First-principles data

monoclinic P21/c Hf0.5Zr0.5O2 doped with 12.5% Te on the cation sites, stress-free, one quasi-random Hf14Zr14Te4O64 cell by r2SCAN+rVV10 → density (ρ) 7.761 g/cc, effective polar-mode frequency 314 cm-1
diamond cubic Si, substitutional N impurity complexed with an interstitial F atom (N_{Si}–F_{i}), charge 0, C1 but nearly Cs symmetry, atom: the defect's N, with 3 Si as neighbours by DFT (r2SCAN) → highest single-atom vibrational wavenumber with all other atoms frozen 623 cm-1, second-highest vibrational wavenumber from the single-atom partial Hessian (all other atoms frozen) 608 cm-1, lowest vibrational wavenumber from the single-atom partial Hessian (all other atoms frozen) 432 cm-1